Simulation summary

Compound & Symmetry & Theory & Remark & Result \\
\hline
(121)-oriented NbMoO4 surface & Pca21, #29 & r²SCAN+U & may be polar & E_surf 1.3 J/m2 \\
NiRh7S12 & P1, #1 & r2SCAN meta-GGA & the magnetic order is undecided & magnetization M 0.1 μB/atom \\